First-principles data

a-In-Ga-O (cation ratio In:Ga = 1:5), O atom (bonded to 1 In and 2 Ga; to 1 In and 3 Ga without the defect; 3.50 Å from the defect) at interstitial H (charge -1; as a hydroxyl; nearest metals Ga at 2.4 Å, Ga at 2.6 Å, Ga at 2.7 Å, Ga at 2.7 Å and Ga at 2.8 Å) / DFT-r2SCAN (remark: not checked against measurements; a learned potential made the glass; metals trap two of the electrons, and in HSE06 such forms are almost never as stable as charge +1; without the cell's charged background, about 0.2 eV higher per unit of positive charge; with the core hole its sign may differ) / initial-state O 1s binding energy relative to the average for oxygen in the defect-free film: -0.33 eV / defect-induced initial-state shift in the O 1s binding energy of the same atom: -0.60 eV
amorphous InGaZnO_x (In/Ga/Zn molar ratio 4/1/1), O atom (bonded to 2 In and 1 Ga; 3.15 Å from the defect) at an O vacancy (charge 0; the missing O was bonded to 2 In, 1 Ga and 1 Zn; nearest metals Zn at 1.7 Å, Ga at 2.0 Å, In at 2.4 Å, In at 2.6 Å and Ga at 3.2 Å) / DFT-r2SCAN (remark: not checked against measurements; a learned potential made the glass; with the core hole its sign may differ) / initial-state O 1s binding energy relative to the average for oxygen in the defect-free film: 0.45 eV / defect-induced initial-state shift in the O 1s binding energy of the same atom: 0.33 eV
amorphous InGaZnO_x (In/Ga/Zn molar ratio 2/3/1), O atom (bonded to 1 In, 1 Ga and 1 Zn; 3.68 Å from the defect) at interstitial H (charge -1; as a hydroxyl; nearest metals Ga at 2.6 Å, Ga at 2.6 Å, Ga at 2.8 Å, Ga at 3.4 Å and Zn at 3.4 Å) / DFT-r2SCAN (remark: not checked against measurements; a learned potential made the glass; it may ionize in a larger cell; metals trap two of the electrons, and in HSE06 such forms are almost never as stable as charge +1; without the cell's charged background, about 0.2 eV higher per unit of positive charge; with the core hole its sign may differ) / initial-state O 1s binding energy relative to the average for oxygen in the defect-free film: -0.51 eV / defect-induced initial-state shift in the O 1s binding energy of the same atom: 0.04 eV
amorphous In-Zn oxide (In:Zn = 1:2), O atom (bonded to 3 In and 1 Zn; 3.19 Å from the defect) at interstitial H (charge -1; as a hydroxyl; nearest metals In at 2.5 Å, In at 2.6 Å, In at 2.8 Å, In at 2.9 Å and In at 3.3 Å) / DFT-r2SCAN (remark: not checked against measurements; a learned potential made the glass; metals trap two of the electrons, and in HSE06 such forms are almost never as stable as charge +1; includes a lasting rearrangement of the glass; without the cell's charged background, about 0.2 eV higher per unit of positive charge; with the core hole its sign may differ) / initial-state O 1s binding energy relative to the average for oxygen in the defect-free film: -0.41 eV / defect-induced initial-state shift in the O 1s binding energy of the same atom: 0.12 eV
a-Ga-Zn-O (cation ratio Ga:Zn = 5:1), O atom (neighbours Ga at 1.83 Å (which has 4 O), Ga at 1.83 Å (4 O), Ga at 1.98 Å (5 O)), quenched structure 7, no defects / DFT-r2SCAN (remark: not checked against measurements; a learned potential made the glass) / initial-state O 1s binding energy relative to the average for oxygen in the defect-free film: 0.30 eV
amorphous In-Ga oxide (In:Ga = 1:1), O atom (bonded to 1 In and 2 Ga; 3.75 Å from the defect) at an O vacancy (charge +2; the missing O was bonded to 3 In; nearest metals In at 2.7 Å, In at 2.7 Å, Ga at 2.8 Å, In at 2.9 Å and In at 3.2 Å) / DFT-r2SCAN (remark: not checked against measurements; a learned potential made the glass; without the cell's charged background, about 0.2 eV higher per unit of positive charge; with the core hole its sign may differ) / initial-state O 1s binding energy relative to the average for oxygen in the defect-free film: 0.07 eV / defect-induced initial-state shift in the O 1s binding energy of the same atom: 0.12 eV
amorphous form of InGaZnO4, O atom (neighbours Ga at 1.84 Å (which has 4 O), In at 2.12 Å (5 O), In at 2.16 Å (5 O); 3.27 Å from the defect) at an O vacancy with one H 3.4 Å away (charge -1; as H on metal; the missing O was bonded to 3 In and 1 Ga; the metals nearest to the vacant site are Ga at 1.5 Å, Zn at 1.9 Å, Ga at 2.2 Å, Zn at 3.2 Å and Ga at 3.3 Å) / DFT-r2SCAN (remark: not checked against measurements; a learned potential made the glass; metals trap two of the electrons, and in HSE06 such forms are almost never as stable as charge +1; without the cell's charged background, about 0.2 eV higher per unit of positive charge; with the core hole its sign may differ) / initial-state O 1s binding energy relative to the average for oxygen in the defect-free film: -0.01 eV / defect-induced initial-state shift in the O 1s binding energy of the same atom: -0.47 eV
a-In-Ga-O (cation ratio In:Ga = 1:2), O atom (bonded to 2 In and 2 Ga; 3.19 Å from the defect) at an O vacancy (charge 0; the missing O was bonded to 2 In and 1 Ga; nearest metals In at 1.6 Å, Ga at 1.8 Å, In at 2.7 Å, Ga at 3.0 Å and Ga at 3.3 Å) / DFT-r2SCAN (remark: not checked against measurements; a learned potential made the glass; with the core hole its sign may differ) / initial-state O 1s binding energy relative to the average for oxygen in the defect-free film: -0.12 eV / defect-induced initial-state shift in the O 1s binding energy of the same atom: -0.08 eV
a-In-Zn-O (cation ratio In:Zn = 5:1), O atom (bonded to 3 In and 1 Zn; 3.11 Å from the defect) at an O vacancy with one H 2.8 Å away (charge -1; as H on metal; the missing O was bonded to 3 In; the metals nearest to the vacant site are In at 1.5 Å, In at 1.9 Å, In at 2.3 Å, In at 2.8 Å and In at 3.4 Å) / DFT-r2SCAN (remark: not checked against measurements; a learned potential made the glass; metals trap two of the electrons, and in HSE06 such forms are almost never as stable as charge +1; without the cell's charged background, about 0.2 eV higher per unit of positive charge; with the core hole its sign may differ) / initial-state O 1s binding energy relative to the average for oxygen in the defect-free film: -0.01 eV / defect-induced initial-state shift in the O 1s binding energy of the same atom: 0.01 eV
amorphous Ga-Zn oxide (Ga:Zn = 1:2), O atom (of a hydroxyl; neighbours Ga at 1.94 Å (which has 3 O), Zn at 2.10 Å (4 O), Zn at 2.12 Å (4 O); H at 0.981 Å; 0.98 Å from the defect) at interstitial H (charge -1; as a hydroxyl; nearest metals Zn at 2.4 Å, Zn at 2.5 Å, Ga at 2.6 Å, Zn at 2.7 Å and Ga at 3.2 Å) / DFT-r2SCAN (remark: not checked against measurements; a learned potential made the glass; the structure isn't a minimum in HSE06; metals trap two of the electrons, and in HSE06 such forms are almost never as stable as charge +1; includes a lasting rearrangement of the glass; without the cell's charged background, about 0.2 eV higher per unit of positive charge; with the core hole its sign may differ) / initial-state O 1s binding energy relative to the average for oxygen in the defect-free film: 0.85 eV / defect-induced initial-state shift in the O 1s binding energy of the same atom: 1.78 eV
amorphous In-Ga oxide (In:Ga = 3:1), O atom (neighbours In at 2.05 Å (which has 5 O), In at 2.08 Å (5 O), In at 2.12 Å (6 O)), defect-free, quenched sample 5 / DFT-r2SCAN (remark: not checked against measurements; a learned potential made the glass) / initial-state O 1s binding energy relative to the average for oxygen in the defect-free film: -0.28 eV
amorphous InGaZnO_x (In/Ga/Zn molar ratio 5/1/6), O atom (bonded to 1 In and 3 Zn; 3.14 Å from the defect) at an O vacancy (charge 0; the missing O was bonded to 1 In and 3 Zn; nearest metals In at 1.8 Å, Zn at 1.9 Å, Zn at 2.1 Å, Zn at 2.7 Å and Zn at 3.7 Å) / DFT-r2SCAN (remark: not checked against measurements; a learned potential made the glass; with the core hole its sign may differ) / initial-state O 1s binding energy relative to the average for oxygen in the defect-free film: 0.10 eV / defect-induced initial-state shift in the O 1s binding energy of the same atom: 0.17 eV